Compound  Space group  Method  Electronic contribution to the dielectric constant from r2SCAN
Zn5In2S8  I-4m2, #119  r2SCAN meta-GGA  5.56
GeSeS  P21/c  r2SCAN meta-GGA  5.59
CdZn4Te5  I-4, #82  r2SCAN meta-GGA  7.80
Mg2ScSbO6  R3, #146  r2SCAN meta-GGA  3.67
RbZnCl3  P21  r2SCAN meta-GGA  2.34
Bi4SeS5  C2/m, #12  r2SCAN meta-GGA  15.19
SbSiTe3  R-3  r2SCAN meta-GGA  19.38
In2SeS2  Cc, #9  r2SCAN meta-GGA  5.76
Cs2Sn2O3  Pnma, #62  r2SCAN meta-GGA  3.64
lizardite-1T (Mg3Si2O5(OH)4)  -  r2SCAN meta-GGA  2.45
ZnCN2  I-42d, #122  r2SCAN meta-GGA  3.46
HgCd2Te3  P3m1  r2SCAN meta-GGA  9.84
LN-type ZnTiO3  -  r2SCAN meta-GGA  5.52
BeGeAs2  I-42d, #122  r2SCAN meta-GGA  11.09
Mg3CdS4  I-42m, #121  r2SCAN meta-GGA  4.12
CdGaSbTe  Pmn21  r2SCAN meta-GGA  10.93
Sr2ZnS3  Pnma, #62  r2SCAN meta-GGA  4.86
LN-type ZnSnO3  -  r2SCAN meta-GGA  4.31